First-principles data

1. HfZrTi₂O₈ (space group Pm, no. 6): PBE+U (remark: doubtful) harmonic mean of the directional hole effective masses 2.748 m_0
2. ilmenite-type MgGeO₃ (space group R3̄, no. 148): GGA-PBEsol harmonic mean of the directional hole effective masses 1.998 m_0
3. Sc₂In₂GaN₅ (space group Cm, no. 8): GGA-PBE harmonic mean of the directional hole effective masses 0.481 m_0
4. Cu₄NBr (space group P4̄3m, no. 215): GGA-PBEsol (remark: doubtful) harmonic mean of the directional hole effective masses 1.005 m_0
5. LaLuTaNbO₈ (space group P2, no. 3), (010) biaxial strain, ε = -1%: LAK harmonic mean of the directional hole effective masses 2.028 m_0
6. TiSiO₄ (space group Cmmm, no. 65), (001) biaxial strain, ε = -0.5%: r²SCAN harmonic mean of the directional hole effective masses 1.684 m_0, strain energy E_s 0.682 meV/atom, mean biaxial stress (tension positive) -2.429 GPa
7. matlockite-type BaFCl (space group P4/nmm), +0.5% uniaxial strain along [110]: AM05 harmonic mean of the directional hole effective masses 1.587 m_0, strain energy E_s 0.072 meV/atom, uniaxial stress σ (positive in tension) 0.234 GPa
8. Si₂COS (space group Cc, no. 9), uniaxial strain ∥ [010]: -1.6%: GGA-PBEsol harmonic mean of the directional hole effective masses 1.304 m_0, strain energy E_s 1.121 meV/atom, uniaxial stress σ (positive in tension) -1.298 GPa
9. B1 SrSe, uniaxial strain ∥ [001]: -2.4%: PBE+D3(BJ) harmonic mean of the directional hole effective masses 0.438 m_0, strain energy E_s 6.313 meV/atom, uniaxial stress σ (positive in tension) -2.957 GPa
10. AlTaO4 (space group Cmc21), -1.5% biaxial strain in the (001) plane: r²SCAN (remark: doubtful) harmonic mean of the directional hole effective masses 1.374 m_0
11. Lu₂BiAlO₆ (space group I4/m, no. 87): GGA-PBE (remark: doubtful) harmonic mean of the directional hole effective masses 2.370 m_0
12. HfPtS₂Se₂ (space group P3m1, no. 156): PBE+D3(BJ) (remark: doubtful: the gap is so narrow that the bands may be inverted) harmonic mean of the directional hole effective masses 0.907 m_0
13. ZnSi₂O₅ (space group Cmcm, no. 63): GGA-PBEsol (remark: doubtful) harmonic mean of the directional hole effective masses 3.241 m_0
14. Cd₃ZnTe₄ (space group P3m1, no. 156): GGA-PBEsol harmonic mean of the directional hole effective masses 0.173 m_0
15. HfZr2TiO8 (space group I-42m), +3% uniaxial strain along [100], other dimensions held: r²SCAN (remark: doubtful) harmonic mean of the directional hole effective masses 1.763 m_0
16. GaAlB₂N₄ (space group Cm, no. 8): PBE+D3 harmonic mean of the directional hole effective masses 0.686 m_0
17. In₂PCl (space group P6̄m2, no. 187): GGA-PBE harmonic mean of the directional hole effective masses 1.290 m_0
18. Al4PAs3 (space group Cm), on the lattice of Ga4PAs3: GGA-PBE harmonic mean of the directional hole effective masses 0.251 m_0
19. MgZnSi₂N₄ (space group Pc, no. 7), uniaxial strain ∥ [010]: +2.4%: GGA-PBEsol harmonic mean of the directional hole effective masses 1.124 m_0, strain energy E_s 4.891 meV/atom, uniaxial stress σ (positive in tension) 6.609 GPa
20. Mg2ZnO3 (space group P-6m2), -0.5% biaxial strain in the (0001) plane: GGA-PBE harmonic mean of the directional hole effective masses 1.739 m_0, strain energy E_s 0.471 meV/atom, mean biaxial stress (tension positive) -1.155 GPa
21. beta-CrPO₄: GGA-PBEsol (remark: not the ground state) harmonic mean of the directional hole effective masses 2.188 m_0, highest spin moment of any atom 2.795 μ_B [measured: ordered moment 2.5 μB (β, CrVO4 type, for Cr, neutron diffraction)]
22. Pb3HgS2Se2 (space group Cm): GLLB-SC harmonic mean of the directional hole effective masses 0.502 m_0
23. SnS, sheet, in-plane ε_xx = ε_yy = -0.75%: LDA harmonic mean of the directional hole effective masses 0.150 m_0
24. antifluorite Li2Te (space group Fm-3m), at 1 GPa: RPBE harmonic mean of the directional hole effective masses 0.482 m_0
25. Zr₃Si₅C₈ (space group P3m1, no. 156), uniaxial strain ∥ [0001]: +1%: GGA-PBE harmonic mean of the directional hole effective masses 0.369 m_0, strain energy E_s 1.285 meV/atom, uniaxial stress σ (positive in tension) 3.333 GPa
26. Sn₂GeSi₅ (space group Cmm2, no. 35): r²SCAN harmonic mean of the directional hole effective masses 0.160 m_0
27. MgZn₇O₈ (space group Pm, no. 6), (010) biaxial strain, ε = +0.8%: GGA-PBE harmonic mean of the directional hole effective masses 0.529 m_0, strain energy E_s 0.779 meV/atom, mean biaxial stress (tension positive) 1.449 GPa
28. PdS2, sheet: GGA-PBEsol (remark: doubtful) harmonic mean of the directional hole effective masses 2.473 m_0
29. InAlBN₃ (space group Cmcm, no. 63): rev-vdW-DF2 harmonic mean of the directional hole effective masses 0.900 m_0
30. Ga3NSe3 (space group P-62m), at 3 GPa: vdW-DF-cx harmonic mean of the directional hole effective masses 0.916 m_0
31. SnGeO₂ (space group Cm, no. 8): LDA harmonic mean of the directional hole effective masses 1.042 m_0
32. cubic SrTiO₃, -4.5% biaxial strain in (111), no Poisson relaxation: GGA-PBEsol harmonic mean of the directional hole effective masses 1.056 m_0, strain energy E_s 76.24 meV/atom, mean biaxial stress (tension positive) -24.99 GPa